Computed values

formula, space group, system, functional, remark, isotropic HFCC for ¹³C [MHz], "dipolar part of the ¹³C hyperfine interaction, (A∥ − A_iso)/2 [MHz]"
4H-SiC, P63mc, "F on C's site next to Ti on Si's site, 4H polytype, charge 0, spin 1/2, on the hexagonal site of Si and the quasi-cubic site of C, about Cs symmetry, nucleus: C with 4 Si at 1.89 to 1.93 Å, 3.48 Å from the atom with the most spin, mean of 2 alike", r2SCAN on HSE06 geometries, in a test radical the isotropic part was over 25% off the all-electron value, 33.0, 3.03